Simulation summary

When AuBr4Rb5 in I4/mmm, tetragonal is calculated with r2SCAN+rVV10 shifted to the HSE06 gap, the direct absorption onset at α = 1 μm⁻¹ is 3.44 eV, the calculated onset energy in excess of the band gap Eg is 0.00 eV, the direct absorption onset at α = 10 μm⁻¹ is 4.46 eV, the α_direct at λ = 589 nm is 0.00 per μm and the ideal solar cell efficiency for a 0.5 μm thick absorber with direct absorption only is 1.5 %. We ran r²SCAN on AuZnZr2 in P4/mmm, tetragonal and found that its Zr 4d contribution to N(EF) in states per eV per Zr atom is 1.40, its Au 5d contribution to N(EF) in states per eV per Au atom is 0.15 and its Zn 3d contribution to N(EF) in states per eV per Zn atom is 0.025. When Br6KYZn in P-31c, trigonal is calculated with r2SCAN+rVV10, the formation energy from the elements is -1.70 eV atom⁻¹. When CoHo5Sb2 in Pnma, orthorhombic is calculated with r2SCAN+rVV10, the dNN(Ho–Co) is 2.65 Å and the dNN(Ho–Sb) is 3.07 Å. We ran r²SCAN on AuHfNTi2 in P4/mmm, tetragonal and found that its reflectance at 450 nm is 54 %, its reflectance at 550 nm is 48 %, its reflectance at 633 nm is 54 % and its reflectance at 650 nm is 54 %. When Na2N2O3·H2O in Pbcm, orthorhombic is calculated with r²SCAN, the calculated minimum vertical gap between the valence and conduction bands is 3.42 eV. We ran r²SCAN on Ir6Sc5Ta in Immm, orthorhombic and found that its shear modulus is 84.3 GPa, its Young's modulus of elasticity is 220 GPa, its Poisson ratio (ν) is 0.31, its calculated density is 13 g/cc, its bulk modulus under hydrostatic loading is 189 GPa and its A^U is 0.12. When IrZn13 in C2/m, monoclinic is calculated with r²SCAN (remark: metallic, and in good metals electrons carry most of the heat), the B/G ratio is 2.30, the compressional wave velocity is 4.46 km s⁻¹, the shear-wave speed cs is 2.34 km s⁻¹, the Debye-averaged speed of sound is 2.62 km s⁻¹, the characteristic Debye temperature Θ is 321 K and the theoretical minimum κL is 0.86 W/(m K).